r²SCAN run on diamond cubic Si in Fd-3m, Sb on Si's site next to interstitial C, charge 0, Cs symmetry, local vibrational mode: the 3rd highest of 3, mostly of atoms other than the defect's C finished: ν_harm = 531 cm⁻¹, harmonic wavenumber for a supercell of 64 lattice sites with single-k-point sampling = 541 cm⁻¹